Calculated properties

hexagonal Ta2BS (space group P6_3/mmc, no. 194)
functional: r2SCAN
density: 11.98 g/cm³
energy above competing phases: 19 meV/atom
cohesive energy: 7.21 eV/atom
states at Fermi level: 0.28 per eV per atom

trigonal Mg2Al2Se5 (space group P-3m1, no. 164)
functional: r2SCAN+rVV10
density: 3.97 g/cm³
energy above competing phases: 18 meV/atom
cohesive energy: 3.94 eV/atom

monoclinic Ta6Nb3Te2S3 (space group P2_1/m, no. 11)
functional: r2SCAN
density: 10.67 g/cm³
energy above competing phases: 10 meV/atom
cohesive energy: 6.36 eV/atom
states at Fermi level: 0.46 per eV per atom

HoScTe (space group P4/nmm)
functional: r2SCAN+rVV10
density: 7.60 g/cm³
energy above competing phases: -8 meV/atom
states at Fermi level: 0.43 per eV per atom

Sc2Pt2Sn (space group P4/mbm)
functional: r2SCAN
density: 10.46 g/cm³
cohesive energy: 5.69 eV/atom
states at Fermi level: 0.51 per eV per atom

hexagonal Sc2Co12Si7 (space group P-6, no. 174)
functional: r2SCAN
density: 6.62 g/cm³
energy above competing phases: 14 meV/atom
cohesive energy: 5.11 eV/atom
states at Fermi level: 0.57 per eV per atom

monoclinic HgCd2Te3 (space group Cc, no. 9)
functional: r2SCAN+rVV10
density: 6.45 g/cm³
energy above competing phases: 4 meV/atom
cohesive energy: 2.20 eV/atom

C40 TiSi2 (space group P6222)
functional: PBEsol
density: 4.17 g/cm³
energy above competing phases: 15 meV/atom
states at Fermi level: 0.42 per eV per atom
experiment: TiSi2 (orthorhombic, Fddd): density = 4 g/cm³

tetragonal Sr7Cu8TiO16 (space group I4/mmm, no. 139)
functional: r2SCAN+U
density: 5.79 g/cm³
energy above competing phases: 133 meV/atom
states at Fermi level: 0.11 per eV per atom

tetragonal TaNbN (space group P4/nmm, no. 129)
functional: r2SCAN
density: 12.18 g/cm³
energy above competing phases: 227 meV/atom
cohesive energy: 7.18 eV/atom
states at Fermi level: 0.51 per eV per atom

tetragonal Cu2BeGeS4 (space group I-42m, no. 121)
functional: r2SCAN
density: 4.08 g/cm³
energy above competing phases: 26 meV/atom
cohesive energy: 4.00 eV/atom

rhombohedral NbNi (space group R-3m, no. 166)
functional: r2SCAN+rVV10
density: 9.06 g/cm³
energy above competing phases: 11 meV/atom
cohesive energy: 6.05 eV/atom
states at Fermi level: 0.87 per eV per atom

tetragonal SrPd4Si2 (space group P4_2/mnm, no. 136)
functional: r2SCAN
density: 7.96 g/cm³
energy above competing phases: 45 meV/atom
cohesive energy: 4.64 eV/atom
states at Fermi level: 0.52 per eV per atom

Ti2AlC MAX phase (space group P63/mmc)
functional: r2SCAN
density: 4.03 g/cm³
cohesive energy: 5.94 eV/atom
states at Fermi level: 0.312 per eV per atom
experiment: density = 4.1 g/cm³ (211 MAX phase)

monoclinic Ca3PdGe3 (space group C2/m, no. 12)
functional: r2SCAN+rVV10
density: 4.73 g/cm³
energy above competing phases: -8 meV/atom
cohesive energy: 4.13 eV/atom
states at Fermi level: 0.29 per eV per atom

triclinic VSe5 (space group P-1, no. 2)
functional: r2SCAN+rVV10
density: 5.16 g/cm³
energy above competing phases: 120 meV/atom
cohesive energy: 3.39 eV/atom
states at Fermi level: 0.13 per eV per atom

brannerite-type magnesium metavanadate
functional: r2SCAN
density: 3.65 g/cm³
energy above competing phases: 13 meV/atom
cohesive energy: 5.78 eV/atom

Zr7Pd16Ga8Bi (space group Fm-3m)
functional: r2SCAN
density: 9.63 g/cm³
cohesive energy: 4.75 eV/atom
states at Fermi level: 0.65 per eV per atom

monoclinic FeSbSe (space group P2_1/c, no. 14)
functional: r2SCAN
density: 7.90 g/cm³
energy above competing phases: 137 meV/atom
cohesive energy: 3.38 eV/atom
experiment: density = 7.65 g/cm³ (arsenopyrite type, 298 K, X-ray density)

tetragonal Fe3Ni12Ge (space group P4/mmm, no. 123)
functional: r2SCAN
density: 8.98 g/cm³
energy above competing phases: 8 meV/atom
cohesive energy: 4.76 eV/atom
states at Fermi level: 0.59 per eV per atom

alpha-copper divanadate
functional: r2SCAN
density: 4.03 g/cm³
energy above competing phases: 8 meV/atom
cohesive energy: 5.25 eV/atom
experiment: density = 3.969 g/cm³ (α, single crystal, measured density)

rhombohedral ErBi3O6 (space group R-3, no. 148)
functional: r2SCAN
density: 8.68 g/cm³
energy above competing phases: 68 meV/atom

tetragonal Y7ScPd40Sn8 (space group I4/mmm, no. 139)
functional: r2SCAN
density: 9.75 g/cm³
energy above competing phases: 16 meV/atom
cohesive energy: 4.69 eV/atom
states at Fermi level: 0.16 per eV per atom

orthorhombic ZrSbSe (space group Immm, no. 71)
functional: r2SCAN
density: 6.85 g/cm³
energy above competing phases: 31 meV/atom
cohesive energy: 4.66 eV/atom
states at Fermi level: 0.17 per eV per atom